First-principles data

Task: estimate the r2SCAN+U result for BaNiAtO6 in C2.
Answer: vibrational free energy (50 K) 62 meV/atom, vibrational free energy (100 K) 60 meV/atom, vibrational free energy (200 K) 49 meV/atom, vibrational free energy (298 K) 30 meV/atom, vibrational free energy (600 K) -65 meV/atom and vibrational free energy (1000 K) -247 meV/atom

Q: What does r2SCAN+rVV10 give for CuAlSnSe4 in I-4?
A: The vibrational free energy (50 K) is 30 meV/atom, the vibrational free energy (100 K) is 25 meV/atom, the vibrational free energy (200 K) is 3 meV/atom, the vibrational free energy (298 K) is -29 meV/atom, the vibrational free energy (600 K) is -171 meV/atom and the vibrational free energy (1000 K) is -419 meV/atom.